1. pyroxene-type BiGaO₃, Zr incorporated on the Bi sublattice, on 1 of 8 sublattice sites: r2SCAN a-axis length 5.475 Å, lattice parameter b 5.038 Å, cell length c 9.986 Å, average distance from the impurity site to the 4 nearest atoms 2.108 Å, relative change in mean atomic volume -1.058 %